First-principles data

## VSc2B6 (P6/mmm, hexagonal)
r2SCAN meta-GGA results
CIE L*: 75
CIELAB a*: -1
b*: 4
CIELAB chroma C*: 5

## Fe6MnGe (P-6m2, hexagonal)
r2SCAN meta-GGA results
CIE L*: 82
CIELAB a*: -2
b*: 0.00
CIELAB chroma C*: 2